DFT results

Task: estimate the PBEsol result for Fe2CoNi (P-6m2) (+2% biaxial strain in the (11-20) plane, other dimensions held).
Answer: density of states within about 0.2 eV of the Fermi energy 1.236 states/eV per atom, ⟨vF⟩ 2.295 10⁵ m/s, spin polarization around the Fermi energy -46.78 %, largest atomic spin magnetic moment 2.333 μ_B, strain energy per atom 6.098 meV per atom and average in-plane normal stress (+ tensile, − compressive) 5.408 GPa

Task: estimate the PBE+D3(BJ) result for ordered Bi2S0.5Se0.5Te2 (C2/m, No. 12) (pressure: 4 GPa).
Answer: cell length a 19.19 angstrom, lattice parameter b 4.180 angstrom, c-axis lattice parameter 7.237 angstrom, mass density 8.403 g/cc, mean nearest-neighbor separation 2.977 angstrom and shortest center-to-vertex distance in the S coordination polyhedron 2.950 angstrom

Q: What does PBE give for Ga3Al3As5Sb (Cm, No. 8) (ε_biax = +2% in the (001) plane, all other strains zero)?
A: The strain energy per atom is 8.903 meV per atom and the average in-plane normal stress (+ tensile, − compressive) is 2.784 GPa.

Task: estimate the revPBE result for FeCo2Ni (R-3m, No. 166).
Answer: density of states within about 0.2 eV of the Fermi energy 1.146 states/eV per atom, ⟨vF⟩ 2.638 10⁵ m/s, spin polarization around the Fermi energy -71.97 % and largest atomic spin magnetic moment 2.495 μ_B

Q: What does MEAM (force field) give for TiCo (Pm-3m, No. 221) (under biaxial strain of +1.5% in the (001) plane)?
A: The average volume per atom is 12.7 Å^3/atom.

Task: estimate the PBE result for La2CdPb (Amm2).
Answer: density of states within about 0.2 eV of the Fermi energy 1.387 states/eV per atom and ⟨vF⟩ 1.802 10⁵ m/s

Task: estimate the PBE result for Pb3Zn3TeS2Se3 (P31m, No. 157).
Answer: CBM effective mass 0.50 m_e

Task: estimate the LDA result for CaMgFeH6 (F-43m, No. 216).
Answer: static dielectric constant ε0 15.0